Computed values

Crystal	Symmetry	System	Functional	Remark	300 K lattice-scattering resistivity in the basal plane [micro-ohm cm]	c-axis resistivity due to electron-phonon scattering at room temperature [micro-ohm cm]	EPC constant λ	Electron mean free path at room temperature [nm]
SrPdGa3	I4mm	on the lattice of SrPdAl3	r²SCAN	-	16.38	20.50	0.509	7.568
HfZr2Ag	P4/mmm	-	r²SCAN	-	33.66	57.47	0.351	5.317
ZrVN	P3m1	-	r²SCAN	-	48.51	33.96	0.277	5.987
CaAuSi	P4/nmm	at the lattice parameters of CaRhSi	r²SCAN	-	38.21	99.26	0.470	4.247
TiAl2Si	I-4m2	at the lattice parameters of ZrAl2Si	r²SCAN	doubtful	48.71	115.1	0.230	9.342
RhAl5	P4/mmm	-	GGA-PBEsol	-	7.189	10.76	0.401	12.68
V6N2O	P-31m	-	r²SCAN	-	35.14	25.31	0.635	2.888
Ta2V3C2N3	P-6m2	-	r²SCAN	-	40.11	414.1	0.654	2.783
TaWNb2C4	P3m1	-	r²SCAN	-	50.21	237.2	1.270	1.551
NiIr5	P-6m2	-	r²SCAN	-	13.45	16.50	0.517	4.242
Si3C	P-4m2	-	GGA-PBEsol	doubtful	50.36	89.83	0.259	9.438
LaNiSi2	R3m	-	GGA-PBEsol	-	34.98	54.94	0.424	4.681
trigonal barium disilicide	P-3m1	2 GPa	GGA-PBEsol	-	21.21	40.11	0.425	7.856
MgPt2Ga	P4/mmm	-	r²SCAN	-	6.171	3.168	0.229	29.04
YNi2Ge2	I4/mmm	-	GGA-PBEsol	-	29.59	15.30	0.437	5.762
Ti4AgInN2	P-6m2	-	r²SCAN	-	44.17	66.08	0.630	5.486